Computed values

PbSnHfZrO6 (F-43m), on the lattice of PbSnHfTiO6
functional: vdW-DF2
electron band mass: 0.27 m_e

LaYAl2O6 (R32, No. 155), biaxial ε∥ = -1%, (0001) plane
functional: LDA
electron band mass: 1.22 m_e

Hf3TiO8 (Amm2, No. 38)
functional: SCAN
remark: doubtful
electron band mass: 2.63 m_e

Cd2B2O5 (P-1, No. 2), biaxial ε∥ = +1.5%, (010) plane
functional: PBE+D3
electron band mass: 0.43 m_e

HfPI (P3m1)
functional: LDA
remark: doubtful
electron band mass: 0.48 m_e

SnSSe (Cc), +0.8% uniaxial strain along [010]
functional: PBEsol
electron band mass: 0.23 m_e

CaAl2TiO6 (P4/mmm, No. 123)
functional: r2SCAN
electron band mass: 0.96 m_e

SnPtS4 (P-3m1, No. 164), biaxial ε∥ = +2.25%, (0001) plane
functional: rVV10
remark: doubtful: the gap is so narrow that the bands may be inverted
electron band mass: 0.38 m_e

SrAl2ZrO6 (P4/mmm)
functional: PBE
electron band mass: 0.63 m_e

Na2SiO3 (Cmc21), +2% biaxial strain in the (010) plane
functional: r2SCAN+D4
electron band mass: 0.47 m_e

GaGe2SbS5, two-dimensional crystal, cell parameters taken from ScGe2SbS5
functional: AM05
electron band mass: 0.18 m_e

Cs3Cl2Br (Immm), -3.6% uniaxial strain along [100], other dimensions held
functional: r2SCAN
electron band mass: 0.39 m_e